DFT results

Fe3 cluster adsorbed on the clean (-111) surface of monoclinic HfO2, putative global minimum, unreacted with the surface by DFT-PBEsol (remark: the same calculation in r2SCAN+rVV10 missed its lab check; rests on an intact structure that is metastable against reacting with the surface) -> Eb/n relative to isolated adatoms (positive = attractive) 1.30 eV, detachment energy of one atom to an isolated adatom 2.08 eV
borophosphosilicate glass with three B and two P to 14 Si (modelled as Si28B6P4O75), reaction P=O + H2O → P(OH)-OH of one molecule with one P=O bond, at one 1.45 Å bond picked as typical, with the attacked P bonded to O at 1.45, O at 1.57, O at 1.57 and O at 1.58 Å, and the double bond's O to P at 1.45 Å, the 2nd of 2 such by PBE0-D3(BJ) on r2SCAN+rVV10 geometries (remark: the glass is a bond-switching model) -> computed zone-centre energy gap of the cell prior to the molecule's arrival 7.78 eV, computed Γ-point band gap of the supercell in the pre-reaction complex 7.89 eV, computed zone-center band gap of the transition-state supercell 7.19 eV, computed Eg(Γ) of the product cell 7.81 eV
the reaction Ru(PhEt)(chd)* → Ru(cyclo[C(CHCH3)CHCHCHCHCH])(chd)* + H* on Ru(10-11), PhEt: ethylbenzene, chd: 1,3-cyclohexadiene by harmonic transition-state theory on r2SCAN+rVV10//rev-vdW-DF2 (remark: the same calculation in rev-vdW-DF2 missed its lab check on barriers) -> 200 °C forward rate constant, log10(k/s⁻¹) 11.1, 300 °C forward rate constant, log10(k/s⁻¹) 11.5, 400 °C forward rate constant, log10(k/s⁻¹) 11.7, log10 of the reverse rate coefficient in s⁻¹ per surface site at 300 °C, for unit coverages of the reacting species -22.9, log10 of the reactive sticking probability at 300 °C 0.0
hexagonal InN, Mo_In defect by DD-RSH-CAM -> d_min(Mo–N), q = +3 1.85 angstrom, displacement of Mo from the lattice site in charge state +3 0.01 angstrom
Ga1 In1 O4 Zn1 (P2/m, no. 10), Ag_Ga defect, ordered cation sublattice, most stable configuration taken separately for each charge state by DFT-r2SCAN (remark: not checked against measurements) -> relaxation volume ΔV_rel of the 0 charge state 7.1 Å^3, strain derivative of the formation energy in charge state 0 under tensile biaxial strain in the (001) plane -153 meV/%, dE_f/dε (uniaxial stress ∥ [100], tensile ε > 0, q = 0) -41 meV/%
monoclinic (P21/c) HfO2 with Ce on 6.25% of the cation sites, clamped to the polar phase's (111) plane at -2% biaxial strain, in its own lowest orientation, one quasi-random Hf30Ce2O64 cell by r2SCAN+rVV10 (remark: not checked against measurements; the monoclinic phase is strongly distorted) -> relative energy with respect to the ferroelectric Pca2_1 film 17.5 meV per formula unit
isolated neutral C–K atom pair, lowest state found, impact parameter b = 0, vs. Ecm by scalar-relativistic MP2 (remark: not checked against measurements) -> distance of closest approach r0 at E = 1000 eV 0.3175 angstrom, distance of closest approach r0 at E = 3000 eV 0.1883 angstrom
isolated neutral V–Tl atom pair, lowest-lying state found, unrestricted orbitals by scalar-relativistic ωB97M-V (remark: unlike r2SCAN's) -> difference between the numbers of majority- and minority-spin electrons at 1.1 Å 2, difference between the numbers of majority- and minority-spin electrons at 1.4 Å 6, difference between the numbers of majority- and minority-spin electrons at 2.2 Å 4, difference between the numbers of majority- and minority-spin electrons at 2.4 Å 4
Cu (Fm-3m), In on Cu's site by DFT-r2SCAN -> ΔV_rel, 216-site supercell 10.1 Å^3, nearest defect atom–Cu distance 2.62 angstrom, QTAIM charge of the In defect atom 0.41 e
SiGe (F-43m) with 6.25% of the Ge atoms replaced by B (1.5×10²¹ cm⁻³), chemically ordered alloy, periodic neutral impurities, r2SCAN lattice of the undoped host, spin-orbit coupling neglected by TASK on r2SCAN geometries (remark: the same calculation in HSE06 missed its lab check) -> optical m* (undoped host, RBA, same hole density p) 0.321 m₀, unscreened intraband plasma energy ħω_p of the dopant-free host with the Fermi level rigidly shifted to the same hole density 2.51 eV
gaseous TeMeEt by PBE0-D3(BJ) -> dipole moment 1.48 D, highest occupied molecular orbital (HOMO) energy -5.66 eV, computed HOMO/LUMO gap, ΔEH-L 5.13 eV, ZPE correction to the electronic energy 267.6 kJ mol⁻¹, molar entropy under standard conditions of pressure, 298 K 352 J/(mol K), harmonic frequency of the strongest IR band 3038 cm^-1
H2_ad on the rhodium (211) facet already bearing Cp ligands at a surface density of 2.2 nm⁻², surface cell area 1.78 nm² by RPBE//rev-vdW-DF2 (remark: the same calculation in rev-vdW-DF2 missed its lab check on clean surfaces; the layer rearranges into a higher form than its reference, and a lower one may exist; it may split as it lands; the clean surface's cell may differ in width) -> adsorption energy relative to that on the clean surface (positive = destabilized) 0.38 eV
wurtzite-structure Al0.67Sc0.33N with 8.33% of its cation sites occupied by Ga, (0001) growth plane, -2% biaxial strain, disorder represented by a single quasi-random Al28Sc16Ga4N48 supercell by r2SCAN+rVV10 -> density ρ 3.682 g/cm3, effective polar optical phonon frequency in the plane normal to c 621 cm^-1, c-axis effective polar phonon wavenumber 531 cm^-1
an N vacancy near the interface of Si3N4 on the polar faces of GaN, 3.9 Å into the GaN from interface 1, the Ga face, (0001), of GaN against Si3N4, total charge +2, reaction: H in the N vacancy → the vacancy + H on a nearby anion by DFT-HSE06 (remark: one path at one site in one model; a higher saddle may be missing; not checked against measurements) -> forward energy barrier 2.27 eV
unimolecular gas-phase decomposition of As(SH)2 to As(SH) + SH by B2GP-PLYP-D3(BJ)//ωB97X-D3(BJ) (remark: not checked against measurements) -> dissociation energy at 0 K 2.51 eV
clean TiN(100), ordered monolayer of the carboxylic acid C5H10O2 (R-COOH → RCOO* + ½ H2, R = butyl), 3.2 × 10¹⁴ molecules/cm², 2 per cell by BEEF-vdW on rev-vdW-DF2 geometries (remark: not checked against measurements) -> reaction energy per molecule relative to the uncoated surface and gas-phase molecules (negative = favorable) -2.27 eV, bare-surface work function Φ0 3.15 eV
isolated neutral Pd–Lu atom pair, vs. Ecm, classical scattering on the repulsive part of V(r), lowest state found by scalar-relativistic MP2 (remark: not checked against measurements) -> σMT(E = 100 eV) 4.74 Å², σMT(E = 300 eV) 3.19 Å²
(In,Ta)-codoped Hf0.5Zr0.5O2 in the non-polar Pbcn phase, with In on 3.12% and Ta on 3.12% of cation sites, unstressed, disorder represented by a single Hf15Zr15InTaO64 quasirandom cell by DFT-r2SCAN (remark: not checked against measurements) -> shortest axis of the pseudocubic unit cell 4.940 angstrom, intermediate axis length of the pseudocubic unit cell 5.227 angstrom, longest pseudocubic lattice constant 5.735 angstrom
amorphous 2:2:1 indium-gallium-zinc oxide, O atom (bonded to 3 In and 1 Ga at 1.84 to 2.57 Å), quenched sample no. 1, free of defects by r2SCAN with semicore states (remark: such values missed their lab check; a learned potential made the glass) -> C_Q (e²qQ/h) of ¹⁷O 4.08 MHz
Cu2O(100) with 5.6 bridging OH per nm² (a model of copper's native oxide), reaction O-[C6H11]* + Hf(NMe2)4 → O-Hf(NMe2)3* + [C6H11]NMe2 (Hf(NMe2)4 = tetrakis(dimethylamido)hafnium) at a full inhibitor layer of 3-hexyne (bound by hexyne + H* → C6H11*; 2.8 per nm²), less one molecule per cell,, 1.43 nm² cell by r2SCAN+rVV10 (remark: an unconfirmed saddle) -> Bader charge of the reacting O atom at the transition state -1.16 e, Bader charge of the reacting C atom at the transition state 0.66 e, Bader charge of the reacting Hf atom at the transition state 2.46 e, Bader charge of the reacting N atom at the transition state -1.25 e
gaseous Mn(CO)5⁺, singlet, cation of: pentacarbonylmanganese by ωB97M-V//ωB97X-D3(BJ) -> singlet–triplet electronic energy gap (ET − ES) 0.42 eV
isolated neutral In–W atom pair, vs. Ecm, classical scattering on the repulsive part of V(r), lowest state found by scalar-relativistic ωB97M-V (remark: not checked against measurements) -> σMT(E = 100 eV) 5.52 Å², σMT(E = 300 eV) 3.54 Å², σMT(E = 1000 eV) 2.04 Å², σMT(E = 3000 eV) 1.15 Å²
first intermediate in the aqueous cleavage of the Si-N bond of Si(NH2)2(OH)-NHSiH3 (a cluster model of silicon nitride) by HO2⁻ (keeping its O-O bond), 3 further explicit waters, etchant at 1 mol/L, associative path; at this point: adduct by B3LYP-D4/C-PCM -> distance between the central Si and the leaving N 1.748 angstrom
isolated neutral Rb–Mo atom pair, lowest-lying state found, taken as positive with the positive pole at Mo by scalar-relativistic r2SCAN -> dipole moment at R = 1.4 Å -0.07 D, dipole moment at R = 1.5 Å -0.43 D, dipole moment at R = 1.6 Å -0.76 D, dipole moment at R = 1.8 Å -1.92 D, dipole moment at R = 2 Å -5.78 D, dipole moment at R = 2.2 Å -5.79 D